Relaxed structures from a DFT study of interstitial O near the interface of Al2SiO5 on GaN(0001)

They can include metastable forms and reference structures, such as a clean host or a free molecule. Learned potentials proposed many of the starting structures, and made any amorphous part.

A periodic cell (Al30Ga75H4N75O77Si15, charge -2), relaxed in HSE06:
276
Lattice="11.4785 0 0 -0.4415 11.47 0 0.5053 -0.5656 23.5528" pbc="T T T"
N 11.169 4.833 0.048
N 4.981 6.302 0.02
N 1.031 10.171 0.027
N 10.287 7.92 0.11
N 7.236 8.593 0.063
N 9.402 10.902 0.071
N 8.101 5.598 0.196
Ga 8.509 0.784 0.449
Ga 5.449 1.525 0.41
Ga 7.657 3.755 0.543
Ga 4.505 4.529 0.516
Ga 3.641 7.547 0.51
Ga 5.866 9.847 0.531
Ga 2.273 2.201 0.604
Ga 10.748 3.046 0.625
Ga 1.458 5.293 0.576
Ga 2.85 10.582 0.565
Ga 9.878 6.081 0.69
Ga 6.691 6.83 0.656
Ga 0.612 8.363 0.659
Ga 8.921 9.132 0.726
Ga -0.302 11.423 0.677
N 5.428 1.473 2.42
N 8.496 0.718 2.46
N 7.626 3.756 2.525
N 4.526 4.504 2.519
N 3.632 7.587 2.528
N 5.863 9.905 2.512
N 2.783 10.644 2.533
N 2.321 2.208 2.558
N 10.729 3.001 2.591
N 1.468 5.301 2.554
N 9.849 6.079 2.636
N 6.732 6.832 2.62
N 0.581 8.361 2.597
N 8.953 9.133 2.648
N -0.322 11.406 2.608
Ga 6.74 0.215 3.133
Ga 3.676 0.954 3.15
Ga 5.855 3.247 3.132
Ga 0.565 1.724 3.223
Ga 8.946 2.489 3.158
Ga 2.777 4.003 3.169
Ga 11.18 4.787 3.198
Ga 8.058 5.545 3.186
Ga 4.95 6.298 3.15
Ga 1.904 7.074 3.208
Ga 10.29 7.86 3.242
Ga 7.163 8.619 3.203
Ga 4.1 9.361 3.156
Ga 1.028 10.147 3.216
Ga 9.371 10.934 3.204
N 6.738 0.203 5.111
N 3.655 0.95 5.123
N 8.948 2.48 5.126
N 5.85 3.244 5.105
N 2.764 3.997 5.137
N 8.059 5.536 5.148
N 4.956 6.3 5.123
N 4.088 9.37 5.128
N 0.565 1.711 5.178
N 11.168 4.772 5.152
N 1.883 7.075 5.163
N 10.282 7.855 5.189
N 7.167 8.615 5.16
N 1.008 10.144 5.17
N 9.384 10.916 5.157
Ga 11.592 -0.068 5.816
Ga 8.498 0.71 5.783
Ga 5.409 1.472 5.763
Ga 2.335 2.22 5.796
Ga 10.711 2.989 5.777
Ga 7.613 3.745 5.756
Ga 4.528 4.52 5.761
Ga 1.454 5.281 5.778
Ga 9.834 6.046 5.756
Ga 6.718 6.814 5.755
Ga 3.657 7.584 5.774
Ga 0.577 8.361 5.81
Ga 8.935 9.128 5.783
Ga 5.841 9.89 5.778
Ga 2.777 10.642 5.799
N 8.506 0.699 7.739
N 5.39 1.472 7.716
N 10.713 2.979 7.735
N 7.609 3.732 7.715
N 4.517 4.521 7.72
N 1.45 5.278 7.726
N 9.838 6.034 7.699
N 6.715 6.807 7.711
N 3.654 7.581 7.721
N 8.933 9.118 7.734
N 5.833 9.886 7.737
N 11.578 -0.079 7.783
N 2.322 2.209 7.767
N 0.578 8.37 7.763
N 2.763 10.633 7.768
Ga 6.725 0.213 8.346
Ga 11.166 4.765 8.348
Ga 8.058 5.532 8.298
Ga 10.269 7.827 8.315
Ga 7.161 8.592 8.35
Ga 3.653 0.935 8.418
Ga 0.547 1.707 8.402
Ga 8.949 2.482 8.379
Ga 5.831 3.254 8.369
Ga 2.764 4.008 8.389
Ga 4.948 6.3 8.39
Ga 1.901 7.063 8.367
Ga 4.075 9.34 8.421
Ga 9.363 10.885 8.425
Ga 1.004 10.156 8.451
N 8.072 5.529 10.225
N 10.277 7.801 10.232
N 6.715 0.242 10.269
N 8.963 2.491 10.344
N 5.816 3.265 10.317
N 2.748 4.005 10.348
N 11.178 4.752 10.298
N 4.931 6.292 10.341
N 1.893 7.055 10.293
N 7.148 8.573 10.29
N 3.647 0.919 10.389
N 0.535 1.696 10.368
N 4.072 9.307 10.376
N 9.325 10.871 10.41
N 0.989 10.184 10.454
Ga 9.833 6.034 10.835
Ga 2.317 2.22 10.942
Ga 7.597 3.778 10.88
Ga 6.721 6.775 10.87
Ga 0.549 8.328 10.851
Ga 5.849 9.89 10.889
Ga 8.441 0.719 10.983
Ga 5.403 1.474 10.976
Ga 10.723 2.999 10.985
Ga 4.509 4.536 11.038
Ga 1.443 5.304 10.955
Ga 8.922 9.016 10.979
Ga 11.508 -0.056 11.067
Ga 3.612 7.533 11.126
Ga 2.816 10.592 11.124
H 9.071 8.651 12.462
O 6.849 6.351 12.639
O 0.637 8.154 12.625
O 6.06 10.362 12.59
O 7.536 3.772 12.731
O 9.791 5.609 12.667
O 5.434 1.763 12.848
O 2.284 2.074 12.804
O 4.151 4.434 12.841
O 11.134 0.363 12.939
O 8.354 1.07 12.856
O 11.134 3.115 12.882
O 1.207 5.382 12.854
O 3.443 7.201 12.914
O 3.297 10.456 12.896
Al 7.096 2.22 13.516
Al 11.141 4.79 13.477
Al 8.196 5.373 13.496
Al 0.662 1.77 13.602
Al 3.868 1.988 13.793
Al 9.523 0.157 13.887
Al 2.281 6.387 13.879
O 8.178 10.046 14.002
Si 0.503 8.622 14.123
Si 6.481 10.033 14.073
Al 6.365 6.983 14.246
Si 4.403 4.622 14.433
O 1.345 9.942 14.434
Si 2.811 10.64 14.417
O 5.956 8.59 14.514
O 8.129 6.955 14.572
O 10.492 8.69 14.614
O 3.197 0.724 14.745
O 8.803 4.412 14.839
Al 8.815 8.549 14.84
O 5.592 5.582 14.861
O 4.392 3.132 14.995
O 1.177 7.34 14.958
O 7.229 2.289 15.196
O 3.01 5.266 15.171
O 6.047 11.077 15.178
O 0.781 1.844 15.29
O 11.215 5.151 15.251
O 9.762 0.686 15.468
O 3.554 10.197 15.867
Si 9.78 4.692 16.019
Al 0.103 6.675 16.361
O 8.425 9.05 16.406
Al 1.131 0.981 16.7
Si 6.691 2.321 16.683
Al 5.183 11.043 16.685
O 0.784 10.657 16.814
O 10.083 3.349 16.892
O 9.683 6.085 16.885
O 5.518 1.291 17.016
Al 9.514 1.279 17.015
Al 2.782 4.882 17.061
O 11.188 8.133 17.229
O 6.499 3.795 17.279
O 1.465 6.089 17.35
Al 2.64 10.635 17.406
O 1.595 3.358 17.628
O 6.629 6.847 17.578
O 2.607 0.927 17.714
O 7.933 1.709 17.694
O 3.866 6.473 17.669
Si 0.405 9.407 17.814
Si 8.095 9.625 17.825
O 6.504 10.093 17.852
O 11.201 1.347 17.991
O 9.372 -0.418 18.134
Al 11.396 3.234 18.088
O 3.905 3.812 18.079
Al 8.345 6.772 18.066
O 2.011 8.988 18.062
O 4.167 10.688 18.234
Al 2.392 7.261 18.38
Si 5.298 6.816 18.457
Al 2.885 2.441 18.575
Al 5.56 4.008 18.696
O 8.422 8.394 18.821
O 11.259 10.066 19.109
O 11.135 4.498 19.243
O 8.586 5.434 19.178
Al 5.334 9.873 19.179
Al 10.678 -0.058 19.266
O 4.869 8.177 19.251
O 9.341 2.759 19.542
O 5.483 5.576 19.511
Al 7.722 1.853 19.553
O 6.256 2.831 19.835
Si 9.604 4.408 19.797
O 2.065 6.92 19.99
O 7.37 0.231 20.146
O 2.885 2.259 20.308
O 10.537 0.599 20.888
O 5.427 9.997 20.979
O 1.729 -0.326 21.285
O 9.407 7.281 21.34
O 2.936 9.077 21.328
O 7.924 2.284 21.404
O 11.682 2.641 21.36
O 9.881 4.289 21.412
O 2.106 4.663 21.353
O 6.261 7.452 21.383
O 8.05 9.712 21.364
Si 6.85 10.753 21.447
Al 9.761 2.329 21.487
O 4.921 3.916 21.498
O 7.137 4.79 21.536
Al 5.607 5.745 21.512
Si 2.303 6.322 21.473
O 3.968 6.616 21.5
Al 4.602 8.376 21.508
O 0.202 8.75 21.481
Si 6.564 3.284 21.553
Al 3.277 3.374 21.575
O 0.386 6.197 21.566
Al 0.722 1.012 21.666
Al 11.728 4.386 21.665
Al 7.878 8.015 21.703
Si 1.535 9.647 21.797
Si 10.869 7.424 21.914
H 4.052 0.331 22.508
H 9.899 10.257 22.606
H 8.566 5.048 22.723
N 7.231 -0.341 23.22
N 9.551 1.984 23.443
N 6.373 2.752 23.362
N 2.323 6.536 23.395
N 4.15 0.38 23.522
N 1.018 1.131 23.545
N 3.221 3.363 23.504
N 4.64 8.757 23.471

A periodic cell (Al30Ga75H4N75O77Si15, charge -2), relaxed in HSE06:
276
Lattice="11.4785 0 0 -0.4415 11.47 0 0.5053 -0.5656 23.5528" pbc="T T T"
N 11.169 4.782 0.019
N 4.979 6.285 0.012
N 0.459 1.65 0.073
N 10.28 7.88 0.101
N 7.228 8.597 0.079
N 1.002 10.142 0.052
N 9.376 10.875 0.089
N 8.09 5.573 0.161
Ga 5.404 1.516 0.443
Ga 8.474 0.745 0.489
Ga 4.452 4.509 0.467
Ga 3.637 7.532 0.505
Ga 2.238 2.199 0.619
Ga 10.709 3.024 0.638
Ga 7.6 3.747 0.559
Ga 1.456 5.261 0.551
Ga 9.879 6.039 0.649
Ga 6.684 6.82 0.646
Ga 5.845 9.832 0.558
Ga 2.828 10.559 0.573
Ga 0.598 8.331 0.658
Ga 8.922 9.095 0.735
Ga -0.331 11.378 0.715
N 5.404 1.458 2.442
N 8.476 0.7 2.481
N 7.603 3.742 2.53
N 4.503 4.493 2.506
N 1.449 5.287 2.541
N 3.619 7.57 2.525
N 5.848 9.893 2.53
N 2.764 10.627 2.544
N 2.298 2.194 2.574
N 10.697 2.986 2.596
N 9.833 6.056 2.608
N 6.721 6.817 2.611
N 0.567 8.339 2.597
N -0.344 11.38 2.639
N 8.943 9.112 2.655
Ga 5.825 3.242 3.132
Ga 4.936 6.278 3.138
Ga 6.716 0.202 3.151
Ga 3.65 0.938 3.16
Ga 0.541 1.708 3.224
Ga 8.92 2.476 3.17
Ga 2.76 3.993 3.162
Ga 11.165 4.774 3.189
Ga 8.047 5.533 3.18
Ga 1.891 7.054 3.202
Ga 10.278 7.833 3.235
Ga 7.15 8.601 3.204
Ga 4.081 9.344 3.159
Ga 1.012 10.123 3.224
Ga 9.352 10.91 3.221
N 6.723 0.196 5.123
N 3.638 0.941 5.131
N 8.93 2.471 5.133
N 5.835 3.237 5.106
N 2.749 3.991 5.134
N 11.153 4.763 5.146
N 8.048 5.528 5.142
N 4.946 6.293 5.115
N 4.075 9.361 5.13
N 0.546 1.703 5.18
N 1.871 7.065 5.159
N 10.27 7.842 5.184
N 7.155 8.606 5.16
N 0.994 10.132 5.177
N 9.367 10.906 5.17
Ga 6.707 6.806 5.75
Ga 11.578 -0.077 5.817
Ga 8.483 0.702 5.791
Ga 5.393 1.467 5.764
Ga 2.318 2.215 5.792
Ga 10.697 2.984 5.776
Ga 7.597 3.741 5.755
Ga 4.513 4.516 5.756
Ga 1.44 5.274 5.772
Ga 9.822 6.037 5.754
Ga 3.646 7.575 5.768
Ga 0.564 8.349 5.808
Ga 8.923 9.115 5.782
Ga 5.829 9.88 5.778
Ga 2.763 10.632 5.8
N 8.496 0.699 7.744
N 5.381 1.472 7.717
N 10.702 2.981 7.734
N 7.6 3.734 7.713
N 4.507 4.522 7.715
N 1.439 5.279 7.72
N 9.829 6.033 7.697
N 6.709 6.807 7.705
N 3.645 7.581 7.716
N 8.926 9.116 7.732
N 5.825 9.884 7.737
N 11.568 -0.08 7.785
N 2.31 2.21 7.763
N 0.569 8.368 7.762
N 2.752 10.632 7.767
Ga 6.714 0.211 8.347
Ga 11.158 4.767 8.345
Ga 8.05 5.535 8.296
Ga 10.261 7.826 8.314
Ga 7.155 8.591 8.346
Ga 3.641 0.935 8.409
Ga 0.535 1.708 8.398
Ga 8.939 2.484 8.377
Ga 5.822 3.255 8.361
Ga 2.754 4.01 8.379
Ga 4.943 6.302 8.381
Ga 1.893 7.062 8.361
Ga 4.068 9.341 8.414
Ga 0.994 10.155 8.448
Ga 9.354 10.883 8.424
N 8.068 5.539 10.223
N 10.273 7.809 10.23
N 6.708 0.245 10.271
N 8.956 2.499 10.343
N 5.813 3.271 10.309
N 2.742 4.014 10.337
N 11.173 4.763 10.295
N 4.934 6.303 10.33
N 1.89 7.061 10.288
N 7.148 8.58 10.285
N 3.638 0.927 10.377
N 0.526 1.705 10.365
N 4.068 9.318 10.367
N 9.319 10.877 10.407
N 0.983 10.189 10.454
Ga 9.829 6.044 10.834
Ga 0.546 8.333 10.847
Ga 2.311 2.229 10.925
Ga 7.593 3.791 10.874
Ga 6.719 6.786 10.871
Ga 5.845 9.892 10.885
Ga 8.437 0.725 10.977
Ga 5.393 1.481 10.96
Ga 10.715 3.013 10.979
Ga 4.506 4.547 11.013
Ga 1.44 5.311 10.951
Ga 8.918 9.024 10.981
Ga 11.501 -0.048 11.062
Ga 3.613 7.546 11.108
Ga 2.812 10.602 11.113
H 9.082 8.668 12.464
O 6.874 6.403 12.649
O 0.624 8.151 12.622
O 6.072 10.323 12.593
O 7.533 3.8 12.725
O 9.794 5.637 12.669
O 8.343 1.081 12.849
O 5.421 1.774 12.83
O 2.28 2.097 12.788
O 4.164 4.501 12.814
O 11.123 0.387 12.932
O 11.13 3.149 12.872
O 1.218 5.403 12.854
O 3.452 7.26 12.899
O 3.316 10.506 12.883
Al 7.083 2.239 13.487
Al 11.146 4.823 13.481
Al 8.201 5.4 13.503
Al 0.652 1.801 13.573
Al 3.855 1.99 13.779
Al 9.517 0.185 13.891
Al 2.303 6.423 13.857
O 8.199 10.06 14.006
Si 0.52 8.627 14.119
Si 6.5 10.047 14.084
Al 6.388 7.015 14.264
Si 4.432 4.651 14.402
O 1.347 9.964 14.393
Si 2.817 10.657 14.402
O 8.145 6.986 14.602
O 5.987 8.617 14.582
O 3.154 0.742 14.738
O 10.524 8.637 14.656
O 8.825 4.445 14.842
O 5.636 5.586 14.85
O 4.391 3.156 14.948
Al 8.838 8.577 14.875
O 1.224 7.372 14.964
O 3.058 5.331 15.14
O 6.504 -0.343 15.156
O 7.221 2.332 15.159
O 0.752 1.881 15.262
O 11.228 5.2 15.258
O 9.767 0.706 15.474
O 3.576 10.213 15.837
Si 9.793 4.734 16.028
Al 0.133 6.732 16.369
O 8.559 9.188 16.423
Al 1.182 0.928 16.588
Si 6.701 2.354 16.646
Al 5.677 -0.393 16.683
O 0.793 10.634 16.783
O 10.111 3.377 16.884
O 9.712 6.106 16.923
Al 9.532 1.3 17.023
O 5.494 1.35 16.984
Al 2.844 4.971 16.992
O 6.626 3.82 17.287
O 1.511 6.141 17.347
O 11.232 8.146 17.321
Al 2.701 10.639 17.391
O 1.744 3.428 17.462
O 2.662 0.932 17.569
O 7.9 1.643 17.628
O 3.919 6.605 17.709
O 6.715 6.835 17.676
O 6.57 10.121 17.819
O 11.28 1.384 17.932
Al 11.567 3.235 17.902
O 4.037 3.924 17.856
Si 0.434 9.451 17.858
Si 8.167 9.675 17.854
O 2.047 9.047 18.1
O 9.415 -0.34 18.229
Al 8.428 6.752 18.178
O 4.235 10.714 18.216
Al 3.104 2.469 18.317
Al 2.411 7.312 18.401
Si 5.354 6.897 18.521
Al 5.606 4.073 18.653
O 8.494 8.424 18.828
O 11.313 10.178 19.135
Al 5.451 10.027 19.235
Al 10.782 0.099 19.263
O 11.222 4.241 19.252
O 8.768 5.385 19.259
O 5 8.279 19.31
Al 7.577 1.761 19.466
O 9.177 2.637 19.542
O 5.489 5.603 19.538
O 6.214 2.844 19.787
Si 9.681 4.205 19.769
O 7.153 0.109 20.037
O 3.306 2.307 19.996
O 2.042 7.008 20.014
O 10.654 0.859 20.899
O 5.361 10.008 21.081
O 1.722 -0.354 21.33
O 2.214 4.764 21.283
O 7.724 2.054 21.394
O 1.164 2.662 21.412
Al 3.116 3.261 21.437
O 10.055 3.93 21.383
O 9.378 7.301 21.35
O 6.297 7.428 21.407
O 2.926 9.048 21.382
O 8.016 9.775 21.366
Al 9.484 2.195 21.533
Si 6.442 3.216 21.536
O 4.857 3.873 21.544
O 7.133 4.677 21.52
Al 5.617 5.71 21.517
O 0.297 6.101 21.517
Si 2.371 6.373 21.461
O 4.014 6.652 21.486
Al 4.623 8.38 21.504
O 0.2 8.7 21.485
Si 6.772 10.768 21.49
Al 0.414 4.282 21.626
Al 7.875 8.061 21.726
Al 0.813 1.03 21.758
Si 1.518 9.611 21.824
Si 10.858 7.363 21.897
H 4.032 0.314 22.526
H 9.887 10.222 22.626
H 8.5 5.011 22.691
N 7.198 -0.342 23.253
N 9.492 1.948 23.445
N 6.338 2.726 23.382
N 2.316 6.527 23.372
N 4.113 0.361 23.543
N 3.188 3.333 23.481
N 4.632 8.741 23.494

A periodic cell (Al30Ga75H4N75O77Si15, charge +1, net moment 1 μB), relaxed in HSE06:
276
Lattice="11.4785 0 0 -0.4415 11.47 0 0.5053 -0.5656 23.5528" pbc="T T T"
N 3.601 0.925 0.056
N 0.478 1.664 0.064
N 2.705 3.953 0.101
N 8.084 5.554 0.082
N 10.308 7.842 0.072
N 7.272 8.622 0.057
N 1.018 10.135 0.055
N 9.402 10.879 0.084
N 4.968 6.277 0.362
Ga 8.483 0.737 0.51
Ga 5.396 1.485 0.527
Ga 7.573 3.732 0.566
Ga 1.439 5.298 0.644
Ga 9.893 6.005 0.633
Ga 3.591 7.591 0.579
Ga 5.877 9.842 0.586
Ga 2.833 10.568 0.617
Ga 2.247 2.182 0.71
Ga 10.698 3.007 0.651
Ga 4.487 4.437 0.668
Ga 6.78 6.86 0.664
Ga 0.603 8.332 0.672
Ga 8.973 9.094 0.738
Ga -0.312 11.382 0.727
N 8.485 0.69 2.488
N 5.409 1.441 2.501
N 7.606 3.741 2.528
N 5.863 9.879 2.543
N 2.3 2.19 2.63
N 10.7 2.98 2.595
N 4.512 4.482 2.613
N 1.44 5.294 2.592
N 9.836 6.038 2.581
N 6.747 6.815 2.611
N 3.622 7.571 2.564
N 0.575 8.331 2.6
N 8.964 9.101 2.648
N 2.771 10.617 2.571
N -0.332 11.376 2.641
Ga 6.731 0.186 3.185
Ga 3.654 0.925 3.215
Ga 8.922 2.469 3.183
Ga 5.851 3.218 3.195
Ga 2.745 3.99 3.23
Ga 11.154 4.764 3.224
Ga 8.062 5.519 3.205
Ga 4.958 6.289 3.193
Ga 10.287 7.816 3.245
Ga 7.175 8.601 3.229
Ga 4.096 9.349 3.202
Ga 1.016 10.114 3.249
Ga 9.365 10.9 3.236
Ga 0.535 1.698 3.26
Ga 1.889 7.059 3.256
N 6.729 0.178 5.141
N 8.931 2.461 5.136
N 5.844 3.225 5.143
N 4.955 6.289 5.144
N 3.639 0.929 5.167
N 0.544 1.691 5.201
N 2.746 3.985 5.176
N 11.15 4.756 5.167
N 8.056 5.52 5.154
N 1.876 7.059 5.193
N 10.276 7.826 5.186
N 7.166 8.593 5.172
N 4.082 9.351 5.157
N 0.997 10.119 5.191
N 9.373 10.887 5.178
Ga 11.581 -0.093 5.836
Ga 8.491 0.687 5.8
Ga 5.4 1.449 5.789
Ga 2.315 2.203 5.821
Ga 10.693 2.973 5.792
Ga 7.607 3.732 5.78
Ga 4.517 4.506 5.782
Ga 1.435 5.269 5.808
Ga 9.825 6.034 5.785
Ga 6.717 6.797 5.777
Ga 3.651 7.567 5.807
Ga 0.561 8.341 5.834
Ga 8.934 9.097 5.804
Ga 5.838 9.865 5.803
Ga 2.762 10.617 5.829
N 8.499 0.681 7.746
N 5.386 1.456 7.731
N 10.697 2.968 7.738
N 7.604 3.727 7.728
N 4.504 4.506 7.732
N 9.83 6.034 7.724
N 6.706 6.791 7.724
N 3.647 7.562 7.749
N 11.569 -0.102 7.799
N 2.306 2.198 7.785
N 1.435 5.271 7.75
N 0.567 8.356 7.783
N 8.932 9.086 7.754
N 5.827 9.863 7.754
N 2.749 10.613 7.789
Ga 6.72 0.191 8.348
Ga 8.051 5.528 8.312
Ga 3.644 0.921 8.407
Ga 0.525 1.69 8.393
Ga 8.938 2.466 8.375
Ga 5.824 3.242 8.364
Ga 2.752 3.998 8.39
Ga 11.148 4.751 8.351
Ga 4.946 6.276 8.399
Ga 1.887 7.057 8.385
Ga 10.276 7.818 8.365
Ga 7.156 8.572 8.365
Ga 4.067 9.327 8.431
Ga 9.349 10.86 8.421
Ga 0.992 10.134 8.472
N 8.067 5.537 10.237
N 6.712 0.219 10.27
N 8.948 2.479 10.334
N 5.811 3.257 10.311
N 11.155 4.74 10.296
N 1.887 7.053 10.315
N 10.309 7.802 10.303
N 7.138 8.554 10.305
N 3.642 0.919 10.371
N 0.504 1.682 10.359
N 2.732 3.996 10.361
N 4.934 6.252 10.357
N 4.059 9.303 10.388
N 9.304 10.843 10.396
N 0.979 10.165 10.489
Ga 9.826 6.027 10.842
Ga 5.406 1.458 10.936
Ga 2.287 2.194 10.882
Ga 7.596 3.78 10.851
Ga 1.417 5.295 10.926
Ga 6.712 6.764 10.893
Ga 0.58 8.32 10.941
Ga 5.842 9.875 10.884
Ga 11.478 -0.077 11.032
Ga 8.442 0.703 10.956
Ga 10.698 2.993 10.967
Ga 4.493 4.499 11.027
Ga 8.907 9.005 10.997
Ga 3.633 7.517 11.09
Ga 2.811 10.607 11.107
H 9.023 8.629 12.479
O 5.963 10.323 12.599
O 7.57 3.802 12.7
O 9.772 5.644 12.684
O 6.815 6.36 12.679
O 8.346 1.059 12.825
O 5.458 1.812 12.805
O 2.249 2.038 12.755
O 1.12 5.489 12.804
O 0.96 8.216 12.775
O 11.065 0.351 12.879
O 11.119 3.136 12.877
O 4.145 4.135 12.907
O 3.52 7.09 12.865
O 3.276 10.642 12.893
Al 7.124 2.238 13.413
Al 0.606 1.735 13.49
Al 11.121 4.814 13.463
Al 8.182 5.41 13.485
Al 3.874 2.271 13.565
Al 2.054 6.732 13.696
Al 9.497 0.152 13.877
O 8.118 10.069 13.982
Si 6.438 10.038 14.068
Si 0.522 8.873 14.199
Al 6.344 7.013 14.281
Si 4.211 4.78 14.425
O 1.336 10.244 14.446
Si 2.861 10.849 14.408
O 10.463 8.962 14.468
O 8.127 7.023 14.588
O 5.932 8.614 14.598
O 3.519 0.97 14.768
O 5.46 5.633 14.845
Al 8.809 8.628 14.831
O 8.711 4.474 14.876
O 2.799 5.477 14.949
O 0.799 1.571 15.144
O 7.165 2.31 15.092
O 4.049 3.273 15.146
O 1.074 7.564 15.076
O 6.474 -0.362 15.165
O 11.169 5.216 15.243
O 9.706 0.698 15.472
O 3.531 10.247 15.822
Si 9.743 4.722 16.01
Al 3.704 1.981 16.445
Al 11.486 6.787 16.428
O 8.573 9.184 16.419
Al 0.981 0.744 16.582
Si 6.658 2.345 16.564
Al 2.349 4.911 16.619
Al 5.191 10.939 16.652
O 5.368 1.323 16.782
O 10.013 3.34 16.858
O 1.515 3.435 16.868
O 9.696 6.086 16.935
O 0.635 10.492 16.872
Al 9.434 1.287 17.015
O 6.397 3.799 17.133
O 2.631 0.822 17.259
O 1.429 6.213 17.335
Al 2.617 10.525 17.388
O 3.987 7.041 17.528
O 11.065 8.11 17.482
O 7.767 1.647 17.6
O 3.788 4.535 17.619
O 6.785 6.873 17.616
Al 11.57 3.179 17.741
Si 8.141 9.676 17.838
O 6.537 10.134 17.8
O 11.237 1.351 17.895
O 3.865 3.11 17.97
Si 0.319 9.387 18.018
O 9.347 -0.307 18.223
Al 8.467 6.77 18.193
O 1.948 9.016 18.213
O 4.188 10.684 18.2
Si 5.372 7.052 18.345
Al 2.46 7.288 18.359
Al 5.387 4.035 18.503
O 8.466 8.451 18.851
O 11.277 4.134 19.151
Al 10.706 0.127 19.279
O 8.798 5.353 19.291
O 5.396 5.653 19.325
Al 5.446 10.076 19.259
O 11.209 10.184 19.259
O 5.158 8.309 19.378
Al 7.501 1.837 19.453
O 9.151 2.593 19.519
O 6.196 2.987 19.697
Si 9.747 4.144 19.693
O 7.099 0.167 20.044
O 2.239 6.876 19.986
O 10.674 0.916 20.913
Al 5.665 5.975 21.035
O 5.35 10.056 21.12
O 1.774 -0.377 21.324
O 1.409 2.57 21.326
O 10.138 3.879 21.315
O 2.372 4.705 21.342
O 9.439 7.294 21.32
O 8.038 9.861 21.347
O 7.639 2.137 21.383
O 4.584 2.464 21.439
O 6.414 7.481 21.4
O 2.939 8.978 21.386
Al 9.435 2.194 21.537
O 0.391 6.059 21.469
Si 2.453 6.34 21.483
O 0.269 8.648 21.46
Si 6.762 10.815 21.51
Si 6.156 2.966 21.57
Al 0.495 4.242 21.602
O 4.127 6.636 21.592
Al 4.641 8.447 21.571
O 6.333 4.575 21.704
Al 7.986 8.148 21.709
Al 0.834 0.983 21.759
Al 3.059 3.165 21.807
Si 1.551 9.588 21.836
Si 10.925 7.318 21.874
H 4.066 0.38 22.59
H 8.584 5.022 22.618
H 9.911 10.239 22.62
N 7.202 -0.331 23.274
N 9.473 1.947 23.433
N 2.337 6.526 23.379
N 6.303 2.69 23.462
N 11.71 4.18 23.528
N 4.655 8.75 23.516
